rutile O₂Sn, Mo(Sn) defect, charge +1, spin 1/2, about D2h symmetry, nucleus: Sn with 6 O at 2.06 to 2.11 Å, 3.73 Å from the atom with the most spin, mean of 4 alike by HSE (remark: the isotropic part lacks core polarization) -> tin-119 hyperfine tensor eigenvalue with the smallest absolute value -129 MHz, ¹¹⁹Sn HFC tensor principal value (second largest in magnitude) -130 MHz, principal ¹¹⁹Sn hyperfine coupling constant of largest magnitude -145 MHz